DFT-PBEsol run on As1 Ba2 O6 Ta1 in Fm3̄m, cubic finished: effective mass of electrons = 0.67 mₑ
DFT (r2SCAN) run on CaLiGa3 in I-4m2, on the lattice of CaZnGa3 finished: mean nearest-neighbor separation = 2.655 angstrom, mean distance between the lithium site and the 4 closest atoms = 2.568 angstrom
hybrid DFT (HSE06) run on strontium hexafluorosilicate (SrSiF₆) in R3̄, rhombohedral (remark: doubtful: it relaxed to a cell whose proportions differ from the given one's by over 8%) finished: effective mass of electrons = 0.59 mₑ
hybrid DFT (HSE06) run on Ca1 Ga1 Zn2 in R3̄m, rhombohedral finished: density of electronic states g(E) within roughly 0.2 eV on either side of the Fermi level = 0.371 states/eV per atom, G_Hill = 23.79 GPa, VRH-averaged elastic modulus E = 60.62 GPa, elastic tensor component C11 = 110.5 GPa, elastic tensor component C12 = 30.74 GPa, elastic tensor component C13 = 22.55 GPa
hybrid DFT (HSE06) run on Mg3Zr2TaZn3Sn3 in P-1, P-1 order with 56% unlike pairs finished: calculated energy gap = 0.0 eV
SCAN run on S7 Se3 Ta1 Ti4 in P3m1, trigonal, constrained to the TaSn₄S₇Se₃ lattice finished: density of electronic states g(E) within roughly 0.4 eV on either side of the Fermi level = 0.580 states/eV per atom
vdW-DF run on C15 lanthanum dialuminide finished: density of electronic states g(E) within roughly 0.2 eV on either side of the Fermi level = 0.661 states/eV per atom, G_Hill = 40.99 GPa, VRH-averaged elastic modulus E = 99.28 GPa, elastic tensor component C11 = 119.2 GPa, elastic tensor component C12 = 26.30 GPa, elastic tensor component C44 = 37.71 GPa [lab value: C11 144 GPa]
DFT (r2SCAN) run on Mo5 Ta2 Ti1 in I4/mmm, tetragonal finished: cell volume per atom = 16 Å³/atom
GW (G0W0 from r2SCAN) run on C6H8B2O4 in P-1, -1.2% biaxial strain in the (010) plane finished: calculated E_g (direct) = 5.908 eV
PET-OMAD-S (machine-learned potential) run on PbSnSTe in P21/m finished: lowest zone-center optical phonon frequency (negative if imaginary) = 37.44 1/cm
DFT (r2SCAN) run on Nb4 Sn3 in I4/mmm, tetragonal finished: density of electronic states g(E) within roughly 0.2 eV on either side of the Fermi level = 0.613 states/eV per atom
DFT (r2SCAN) run on molybdenum monoarsenide (MoAs) in Cmcm, orthorhombic, constrained to the NbAs lattice finished: mean nearest-neighbor separation = 2.596 angstrom, average first-shell bond length around the Mo site = 2.678 angstrom
WC run on Ca1 Ge2 S3 in I4/mmm, tetragonal finished: effective mass of electrons = 0.15 mₑ
DFT (r2SCAN) run on Cd6 S2 Se1 Te3 in Cm, monoclinic finished: harmonic average of the effective mass of holes over crystal directions = 0.237 mₑ
DFT (r2SCAN) run on Mg2Hg6S5Se3 in P3m1, +2.4% biaxial strain in the (11-20) plane finished: strain along the (112̄0) plane normal = -2.617 %
DFT (r2SCAN) run on Hg2 S6 Sn1 Zn3 in P1, triclinic finished: calculated energy gap = 0.9 eV
DFT-PBEsol run on Pb4 Se3 Sn1 Te2 in I4mm, tetragonal finished: lowest zone-center optical phonon frequency (negative if imaginary) = -55.65 1/cm
HSE12 run on As2 Li3 Lu1 in P3̄m1, trigonal finished: effective mass of electrons = 0.32 mₑ
hybrid DFT (HSE06) run on Mn1 Pd9 Ta2 in I4/mmm, tetragonal, under uniaxial strain of -1.2% in the [100] direction (remark: not the ground state) finished: calculated energy gap = 0.0 eV
DFT (r2SCAN) run on Co3 Ni7 in Amm2, orthorhombic, under uniaxial strain of +1% in the [100] direction finished: total magnetic moment per atom = 1.0 Bohr magnetons per atom
SG4 run on Ca1 Sb2 Zn1 in I4/mmm, tetragonal (remark: without LO-TO splitting) finished: highest-frequency Γ mode without LO–TO splitting = 192 1/cm
TM run on C2 Pb1 Se1 Zr4 in P6̄m2, hexagonal (remark: doubtful: it includes the strain energy of another functional's geometry) finished: ΔH_f = -1.1 eV/atom
CAM-B3LYP run on Br1 Pd1 Te1 in C2/m, monoclinic finished: calculated E_g (direct) = 3.649 eV
DFT-PBEsol run on NaBe4Sb3 in R-3m finished: cell volume per atom = 20 Å³/atom
DFT (r2SCAN) run on Co3 Ru2 Si10 in R3̄m, rhombohedral, 10 GPa finished: relative volume variation = -4.550 %
DFT (r2SCAN) run on Gd3InO in Pm-3m finished: density of electronic states g(E) within roughly 0.2 eV on either side of the Fermi level = 0.603 states/eV per atom, spin polarisation near the Fermi level = 29.45 %, maximum atom-resolved spin moment = 6.997 μ_B
DFT-PBEsol run on manganese dihydride (MnH₂) in Pbcn, orthorhombic, constrained to the MgH₂ lattice finished: density of electronic states g(E) within roughly 0.4 eV on either side of the Fermi level = 0.470 states/eV per atom, spin polarisation near the Fermi level = -49.45 %, maximum atom-resolved spin moment = 3.518 μ_B
PET-OMat-S (machine-learned potential) run on Cd1 S1 Sn1 Te1 in Cm, monoclinic finished: ΔH_f = -0.3 eV/atom
CHGNet 0.3.0 (machine-learned potential) run on aluminum telluride (Al₂Te₃) in Imm2, orthorhombic, constrained to the Ga₂Te₃ lattice finished: compression modulus = 20 GPa
DFT (LDA) run on AgIn3As2S2 in P-4m2 finished: cell volume per atom = 25 Å³/atom
SevenNet-0 (machine-learned potential) run on Ba4Rh2AuZn in P-6m2 (remark: without LO-TO splitting) finished: highest-frequency Γ mode without LO–TO splitting = 149 1/cm
DFT-PBEsol run on Al2 Ga2 N1 P3 in Cm, monoclinic, (100) in-plane biaxial strain of +2% (remark: doubtful) finished: effective mass of electrons = 0.19 mₑ